* TiN(111) surface with a full O monolayer at bulk-continuation N sites, one in three O present as O-H, reaction O-H* + Ru(C6H6)(chd) → O-Ru(chd)(C6H6·H)* (Ru(C6H6)(chd) = (benzene)(1,3-cyclohexadiene)ruthenium), 0.93 nm² slab cell, gas phase at 10 Pa: transition-state theory on r2SCAN+rVV10 (remark: this method missed its lab check on sticking probabilities; the product can fall back, so it assumes a further step that takes 1 s; with estimated vibrations) log10 of the site-normalised net rate (s⁻¹) at 150 °C, parallel reactions not considered -24.2, log10 of the site-normalised net rate (s⁻¹) at 250 °C, parallel reactions not considered -22.4, log10 of the site-normalised net rate (s⁻¹) at 350 °C, parallel reactions not considered -21.1, log10 of the site-normalised net rate (s⁻¹) at 450 °C, parallel reactions not considered -20.2
* pristine cubic TaN(100), distorted, reaction HfCl4 → HfCl3* + Cl* at a full inhibitor layer of pyridine (bound by pyridine → C5H4N* + ½ H2; 5.2 per nm²), 1.54 nm² slab cell, gas phase at 10 Pa: transition-state theory on optB88-vdW//r2SCAN+rVV10 (remark: not checked against measurements; from a constrained structure, not a true saddle; its electronic state is in doubt; the ideal slab's distortion is peculiar to this cell; the product can fall back, so it assumes a further step that takes 1 s; the reference layer relaxed to a lower form; the top may be a constrained point on the way into the layer; with estimated vibrations) log10 of the site-normalised net rate (s⁻¹) at 150 °C, parallel reactions not considered -32.5, log10 of the site-normalised net rate (s⁻¹) at 250 °C, parallel reactions not considered -29.0, log10 of the site-normalised net rate (s⁻¹) at 350 °C, parallel reactions not considered -26.6
* OH-terminated amorphous Al2O3 (7.2 OH nm⁻²), reaction O-H* + MoO2Cl2 → O-MoO2Cl* + HCl at a full inhibitor layer of octylphosphonic acid (bound by OctPO3H2 → OctPO3H2*; 4.5 per nm²), surface cell area 1.11 nm²: HSE06-D3(BJ)//r2SCAN+rVV10 (remark: not checked against measurements; an unconfirmed saddle; one patch of a glass that a learned potential made; the reference layer relaxed to a lower form; the slab has a lower form) TS energy relative to separated reactants 1.74 eV, reaction barrier from the adsorbed state 2.24 eV
* chlorine-functionalized SiO2(101) in the α-cristobalite phase with 4.9 Cl per nm², reaction Cl* + Hf(NEtMe)4 → NEtMe* + HfCl(NEtMe)3 (Hf(NEtMe)4 = tetrakis(ethylmethylamido)hafnium), 1.63 nm² slab cell, gas phase at 10 Pa: transition-state theory on optB88-vdW//r2SCAN+rVV10 (remark: r2SCAN+rVV10 missed its lab check on sticking probabilities; a lower path may exist) Arrhenius E_a of the reaction from the adsorbed state at 250 °C 0.96 eV, log10 k_fwd (k_fwd in s⁻¹, adsorbed reactant) at 250 °C 1.7, lg(k_rev/s⁻¹), T = 250 °C 8.7, log10 of the reaction probability per surface collision at 250 °C -9.2
* bare Ru(0001), reaction [C8H18O3P]H* + Ru(EtCp)2 → [C8H18O3P]Ru(EtCp)* + EtCpH (Ru(EtCp)2 = bis(ethylcyclopentadienyl)ruthenium) at a full inhibitor layer of octylphosphonic acid (bound by OctPO3H2 → PC8H18O3* + ½ H2; 5.7 per nm²), 1.57 nm² cell, gas at 10 Pa: transition-state theory on rev-vdW-DF2//r2SCAN+rVV10 (remark: not checked against measurements; a lower path may exist; an inhibitor lifts off the surface, over an unknown barrier; from a constrained structure, not a true saddle; the final products' energy is unknown; with estimated vibrations) log10 of the site-normalised net rate (s⁻¹) at 150 °C, parallel reactions not considered -138.1, log10 of the site-normalised net rate (s⁻¹) at 250 °C, parallel reactions not considered -112.1, log10 of the site-normalised net rate (s⁻¹) at 350 °C, parallel reactions not considered -94.3
* hydroxylated m-ZrO2(-111) with 4.5 × 10¹⁴ bridging OH/cm², reaction Zr(NMe2)4 → Zr(NMe2)3* + NMe2* (Zr(NMe2)4 = tetrakis(dimethylamido)zirconium) at a full inhibitor layer of butanethiol (bound by BuSH + OH* → C4H9S* + H2O; 3.0 per nm²), less one molecule per cell,, 1.33 nm² slab cell, gas phase at 10 Pa: transition-state theory on rev-vdW-DF2//r2SCAN+rVV10 (remark: not checked against measurements; a lower path may exist; from a constrained structure, not a true saddle; in the adsorbed product the ligand only bridges to the surface; the product can fall back, so it assumes a further step that takes 1 s; the rate leaves out the wait in a deeper state, so may be far too fast; the top may be a constrained point on the way into the layer; the top of the way in, as none of the reaction's own was located; with estimated vibrations) log10 of the site-normalised net rate (s⁻¹) at 150 °C, parallel reactions not considered -4.2, log10 of the site-normalised net rate (s⁻¹) at 250 °C, parallel reactions not considered -7.5, log10 of the site-normalised net rate (s⁻¹) at 350 °C, parallel reactions not considered -9.7
* amorphous Ta2O5 with 4.7 OH per nm² after the reaction O-H* + MoCp2H2 → O-MoH(C5H5)2* + H2, reaction MoH(C5H5)2* + H2 → MoH2(C5H5)2* + H* (with that H on an atom that held the fragment, and then MoC10H12 leaves to the gas), 1.27 nm² slab cell, gas phase at 10 Pa: transition-state theory on rev-vdW-DF2//r2SCAN+rVV10 (remark: not checked against measurements; a lower path may exist; an upper limit; one patch of a glass that a learned potential made; the precursor's own reaction is doubtful; the slab has a lower form) log10 of the site-normalised net rate (s⁻¹) at 150 °C, parallel reactions not considered -10.0, log10 of the site-normalised net rate (s⁻¹) at 250 °C, parallel reactions not considered -7.4, log10 of the site-normalised net rate (s⁻¹) at 350 °C, parallel reactions not considered -5.6, log10 of the site-normalised net rate (s⁻¹) at 450 °C, parallel reactions not considered -4.3
* (2×1)-reconstructed Si0.5Ge0.5(100) with each dimer atom capped by one H, reaction Ge-H* + Si3H8 → Ge-SiH3* + SiH3(SiH3), 1.22 nm² slab cell, gas phase at 10 Pa: transition-state theory on r2SCAN+rVV10 (remark: this method missed its lab check on sticking probabilities; one random arrangement of the alloy; with estimated vibrations) log10 of the prefactor of the reaction from the adsorbed state in s⁻¹ at 250 °C 12.0, log10 k_fwd (k_fwd in s⁻¹, adsorbed reactant) at 250 °C -8.0
* bare W(110), reaction Mo(cht)(CO)3 → Mo(cht)(CO)2* + CO* (Mo(cht)(CO)3 = tricarbonyl(cycloheptatriene)molybdenum) at a full inhibitor layer of 3-hexyne (bound by hexyne → C6H9* + ½ H2; 3.4 per nm²), less one molecule per cell,, 1.48 nm² cell, gas at 10 Pa: transition-state theory on optB88-vdW//r2SCAN+rVV10 (remark: not checked against measurements; a spectator ligand has slipped on or left its metal; from a constrained structure, not a true saddle; the rate leaves out the wait in a deeper state, so may be far too fast; the top may be a constrained point on the way into the layer; with estimated vibrations) log10 of the site-normalised net rate (s⁻¹) at 150 °C, parallel reactions not considered 0.8, log10 of the site-normalised net rate (s⁻¹) at 250 °C, parallel reactions not considered -0.2, log10 of the site-normalised net rate (s⁻¹) at 350 °C, parallel reactions not considered -0.8
* β-Si3N4(0001) surface terminated with 6.0 Si-H and 6.0 NH groups per nm², reaction Si-H* + Ru(dmbd)(CO)3 → Si-Ru(CO)3(dmbd·H)* (Ru(dmbd)(CO)3 = tricarbonyl(2,3-dimethylbutadiene)ruthenium), 1.50 nm² slab cell, gas phase at 10 Pa: transition-state theory on ωB97M-V//r2SCAN+rVV10 (remark: r2SCAN+rVV10 missed its lab check on sticking probabilities; with estimated vibrations) log10 k_fwd (k_fwd in s⁻¹, adsorbed reactant) at 250 °C -5.6
* 2×1 reconstruction of Si(100) with one NH2 and one H coadsorbed on each dimer and NH2 at the same end of every dimer in a row, HfCl4 adsorbed, surface cell area 1.18 nm²: transition-state theory on ωB97M-V//r2SCAN+rVV10 (remark: not checked against measurements) Arrhenius activation energy for molecular desorption (250 °C) 1.92 eV, log10(k_des/s⁻¹) for molecular desorption at 150 °C -4.5, log10(k_des/s⁻¹) for molecular desorption at 250 °C -0.1, log10(k_des/s⁻¹) for molecular desorption at 350 °C 2.8, log10(k_des/s⁻¹) for molecular desorption at 450 °C 5.0
* OH-terminated a-MoO3 (4.1 OH/nm²) as a model for molybdenum native oxide, reaction Mo(MeCp)(CO)2(NO) → Mo(MeCp)(CO)(NO)* + CO (Mo(MeCp)(CO)2(NO) = dicarbonyl(methylcyclopentadienyl)(nitrosyl)molybdenum), surface cell area 1.46 nm²: r2SCAN+rVV10 (remark: this method missed its lab check on barriers; from a constrained structure, not a true saddle; one patch of a glass that a learned potential made) reaction barrier from the adsorbed state 0.63 eV, TS energy relative to separated reactants -0.49 eV